InNb<sub>6</sub>Sb in Pm-3, cubic, (211) facet, 2 Nb termination above Nb<sub>2</sub>InSb by DFT (r2SCAN) → surface energy per unit area 1.9 J/m2
Zn2GeSiN4 in P21, (100) surface, ending in ZnGeN over N by DFT (r2SCAN) → surface energy per unit area 3.0 J/m2
CoPt in Pmma, orthorhombic, (001) facet, Co termination above Pt by DFT (r2SCAN) → surface energy per unit area 1.9 J/m2
CsLaP4O12 in P21, (100) surface, ending in O over half a plane of O and PO by DFT (r2SCAN) → surface energy per unit area 0.5 J/m2
CaLiSi<sub>2</sub> in Pnma, orthorhombic, (100) facet, a half-occupied layer of Li termination above Ca by DFT (r2SCAN) → surface energy per unit area 0.9 J/m2
Ir<sub>2</sub>PdSn<sub>3</sub>Y<sub>3</sub> in P-62m, hexagonal, (10-10) facet, a half-occupied layer of YPdSn termination above Sn by DFT (r2SCAN) → surface energy per unit area 1.3 J/m2
FGaO<sub>6</sub>P<sub>2</sub> in C2/c, monoclinic, (110) facet, O termination above PO by DFT (r2SCAN) → surface energy per unit area 0.6 J/m2
Bi<sub>2</sub>O<sub>2</sub>Se<sub>3</sub>Sr<sub>2</sub> in C2/m, monoclinic, (20-1) facet, Se termination above Bi by DFT (r2SCAN) → surface energy per unit area 0.3 J/m2
In<sub>2</sub>PdYb in Cmcm, orthorhombic, (001) facet, In termination above YbPd by DFT (r2SCAN) → surface energy per unit area 1.1 J/m2
body-centered cubic Rb, (110) facet, Rb termination above Rb by DFT (r2SCAN) → surface energy per unit area 0.1 J/m2
cubic antiperovskite AlLa<sub>3</sub>N, (111) facet, a half-occupied layer of N termination above La<sub>3</sub>Al by r²SCAN+rVV10 → surface energy per unit area 1.2 J/m2
ClO<sub>8</sub>Si<sub>2</sub>Y<sub>3</sub> in Pnma, orthorhombic, (010) facet, a half-occupied layer of YCl termination above O by DFT (r2SCAN) → surface energy per unit area 1.1 J/m2
TlF3 in Pnma, (031) surface, ending in 0.5 F (out of 2 F) over half a plane of F, 0.5 F (out of 2 F), half a plane of Tl, half a plane of Tl, 1.5 F (out of 2 F), half a plane of F, F, 1.5 F (out of 2 F) and Tl by DFT (r2SCAN) → surface energy per unit area 0.5 J/m2
rock-salt FRb in Fm-3m, cubic, (210) facet, a half-occupied layer of FRb termination above FRb by DFT (r2SCAN) → surface energy per unit area 0.3 J/m2
Ni<sub>4</sub>O<sub>5</sub>Zn in Immm, orthorhombic, (105) facet, Ni4O5Zn termination above Ni4O5Zn by r²SCAN+U → surface energy per unit area 1.1 J/m2
AuLi<sub>3</sub>S<sub>2</sub> in Ibam, orthorhombic, (121) facet, a half-occupied layer of Au termination above Li by DFT (r2SCAN) → surface energy per unit area 0.5 J/m2
Al<sub>2</sub>Ni<sub>4</sub>Y<sub>3</sub> in C2/m, monoclinic, (010) facet, Al2Ni4Y3 termination above Al2Ni4Y3 by DFT (r2SCAN) → surface energy per unit area 1.6 J/m2
Ni<sub>4</sub>SnZr in F-43m, cubic, (100) facet, a half-occupied layer of Zr termination above 2 Ni by DFT (r2SCAN) → surface energy per unit area 1.8 J/m2
ordered Hf<sub>0.5</sub>Ti<sub>0.5</sub>O<sub>2</sub> in I4<sub>1</sub>/a, tetragonal, (001) facet, 2 O termination above HfTi by DFT (r2SCAN) → surface energy per unit area 1.2 J/m2
Fe<sub>8</sub>Pt in I4/mmm, tetragonal, (310) facet, 3 Fe termination above Fe<sub>2</sub>Pt by DFT (r2SCAN) → surface energy per unit area 2.4 J/m2
CsH<sub>3</sub>Mg in R-3m, rhombohedral, (01-12) facet, a half-occupied layer of H termination above Cs by DFT (r2SCAN) → surface energy per unit area 0.3 J/m2
Cr<sub>6</sub>LaS<sub>8</sub> in R-3, rhombohedral, (10-11) facet, a half-occupied layer of La termination above S by DFT (r2SCAN) → surface energy per unit area 0.7 J/m2
TaPt3 in Pmmn, (001) surface, ending in 2 Pt over TaPt by DFT (r2SCAN) → surface energy per unit area 1.9 J/m2
AlB<sub>2</sub>Fe<sub>2</sub> MAB phase, (111) facet, B termination above Fe by DFT (r2SCAN) → surface energy per unit area 2.3 J/m2
AsAuEu in P6<sub>3</sub>/mmc, hexagonal, (0001) facet, a half-occupied layer of Eu termination above AuAs by DFT (r2SCAN) → surface energy per unit area 1.0 J/m2
AgCu<sub>2</sub>PSe<sub>4</sub> in I-42m, tetragonal, (001) facet, a half-occupied layer of Cu termination above 2 Se by DFT (r2SCAN) → surface energy per unit area 0.3 J/m2
Br<sub>6</sub>Pb<sub>2</sub>Pd in P2<sub>1</sub>/c, monoclinic, (100) facet, Br termination above Pb by r²SCAN+rVV10 → surface energy per unit area 0.3 J/m2
CaF<sub>7</sub>Nb in P2<sub>1</sub>/m, monoclinic, (11-1) facet, F termination above 3 F by DFT (r2SCAN) → surface energy per unit area 0.2 J/m2
Na2MgSn in P63/mmc, (10-11) surface, ending in Na over NaMg by DFT (r2SCAN) → surface energy per unit area 0.6 J/m2
Cu<sub>4</sub>Ti<sub>3</sub> in I4/mmm, tetragonal, (110) facet, Cu4Ti3 termination above Cu4Ti3 by DFT (r2SCAN) → surface energy per unit area 2.0 J/m2
Ti4SiC2 in Cmcm, (130) surface, ending in Si over Ti by DFT (r2SCAN) → surface energy per unit area 2.0 J/m2
Heusler AlNi<sub>2</sub>Ti, (110) facet, AlNi2Ti termination above AlNi2Ti by DFT (r2SCAN) → surface energy per unit area 2.0 J/m2